A Zn atom (bonded to 4 O; 3.51 Å from the defect) at an O vacancy holding one H (charge +1; as H on metal; the missing O was bonded to 1 Ga and 3 Zn; nearest metals Ga at 1.8 Å, Zn at 2.1 Å, Zn at 2.6 Å, Zn at 2.8 Å and Ga at 3.2 Å) in amorphous Ga-Zn-O with Ga:Zn = 1:5 was studied in r2SCAN (remark: such values missed their lab check; a learned potential made the glass), where its quadrupole coupling C_Q of ⁶⁷Zn equals 23.3 MHz and its field-gradient asymmetry η equals 0.82.